At the r²SCAN level, Pb3O4 in P42/mbc (+1% biaxial strain in the (100) plane) shows a c of 6.712 Å, a ρ$_{calc}$ of 8.619 g/cc, a ⟨d$_{NN}$⟩ of 2.197 Å, a min. Pb–1NN distance of 2.153 Å, a longest Pb–X distance (X = first-shell neighbor) of 2.341 Å and a (100) out-of-plane strain of -1.664 %. Experiment gives unstrained Pb3O4 (minium, P42/mbc) a = 8.815, c = 6.566 Å and a density of 9100 kg/m³.